Computed values

HSE06 gives CdLi2SiO4 [Pmn2_1] an ε_inf of 2.93, an index of refraction of 1.71, a n_max − n_min of 0.064, a reflectivity below the band gap of 0.069 and a clamped-ion polarisability of 8.17 Å³ per formula unit.

r2SCAN+rVV10 gives BaAl2Cl8 (barium tetrachloroaluminate) [P2/c] (remark: without LO-TO splitting) a top zone-centre optical mode of 531 1/cm.

r2SCAN + spin-orbit coupling predicts that Ag2S (silver sulfide) [P2_12_12_1] (remark: The undoped crystal's own electrons and holes change the coefficient by 10 μV/K or more up to 10²⁰ per cm³ at 300 K, up to 10²⁰ at 600 K and up to 10²⁰ at 900 K, and the second set's often at heavier doping and lower temperature too. Those values, of which some even have their sign reversed, hang on the overlap, and on giving electrons and holes the same relaxation time. r2SCAN can close a real gap. HSE06 gives these bands a gap of 0.11 eV) has an intrinsic charge-carrier density (ni, 300 K) of 1.4e+19 cm⁻³, an intrinsic charge-carrier density (ni, 600 K) of 3.5e+19 cm⁻³ and an intrinsic charge-carrier density (ni, 900 K) of 6.3e+19 cm⁻³.

r²SCAN gives rock-salt titanium nitride (T = 600 K) (remark: metallic, and in good metals electrons carry most of the heat; by r2SCAN, their part is 44 W/(m K) at 300 K; the lattice part leaves out scattering by electrons, so may be too high) a κph of 37 W m-1 K-1, a κ_lat without phonon-isotope scattering of 42 W m-1 K-1, a lattice thermal conductivity of a polycrystal with 100 nm grains of 19 W m-1 K-1, a lattice thermal diffusivity αL of 9.3 mm²/s, a heat capacity at constant volume (Cv) of 4.02 MJ/(m³ K) and an anharmonic phonon linewidth as a percentage of phonon frequency (weighted by heat capacity) of 3.0.